DFT results

AlTi2N (space group P63/mmc), oxygen diffusing interstitially, 3D migration, highest saddle point, O with 6 Ti neighbours, host N atoms relaxed off-site
functional: DFT (r2SCAN)
shortest O-Ti distance: 2.03 Å
distance of O from the nearest ideal N site (a vacated one): 0.11 Å